| Compound | Symmetry | System | Theory | Remark | Result |
|---|---|---|---|---|---|
| W3V2CN4 | P3m1 | neutral vacant tungsten site (site 3 of 3), 40-atom supercell | PBEsol+DMFT | - | largest lasting moment of a d shell in the paramagnet 0.072 μB; largest instantaneous moment of a d shell 1.720 μB |
| Ga2PtRhCa | P4/nmm | (100) slab, film 4.2 angstroms in thickness | PBEsol+DMFT | - | largest lasting moment of a d shell in the paramagnet 0.023 μB; largest instantaneous moment of a d shell 1.061 μB; mass enhancement of the quasiparticles 1.032 |
| PdHfTe4 | P-3m1 | chlorine at the tellurium position (next to 3 Pd), substituted fraction x = 1/16 | PBEsol+DMFT | - | largest lasting moment of a d shell in the paramagnet 0.040 μB; largest instantaneous moment of a d shell 0.849 μB |
| W3V5 | Cmmm | - | PBEsol+DMFT | - | largest lasting moment of a d shell in the paramagnet 0.294 μB; largest instantaneous moment of a d shell 1.882 μB; mass enhancement of the quasiparticles 1.240 |
| MnCaSb2 | P4/nmm | - | PBEsol+DMFT | not the ground state | largest lasting moment of a d shell in the paramagnet 3.342 μB; largest instantaneous moment of a d shell 3.516 μB |
| Pd5Ag2 | C2/c | (001) surface, 3.6 Å film | PBEsol+DMFT | - | largest lasting moment of a d shell in the paramagnet 0.116 μB; largest instantaneous moment of a d shell 0.642 μB; mass enhancement of the quasiparticles 1.223 |
| NbWC2 | Imm2 | - | PBEsol+DMFT | - | largest lasting moment of a d shell in the paramagnet 0.078 μB; largest instantaneous moment of a d shell 1.655 μB; mass enhancement of the quasiparticles 1.040 |
| InV4C2Sb | P-6m2 | - | PBEsol+DMFT | - | largest lasting moment of a d shell in the paramagnet 0.234 μB; largest instantaneous moment of a d shell 1.820 μB |